First-principles data

1. Pd$_{3}$CuAgSb (Pmmm, #47), periodic 1/1 multilayer: mBEEF average DOS within approximately ±0.4 eV of the Fermi level 0.381 states/eV per atom
2. SrZnIn$_{2}$Pb (I4mm, #107): r2SCAN average DOS within approximately ±0.4 eV of the Fermi level 0.301 states/eV per atom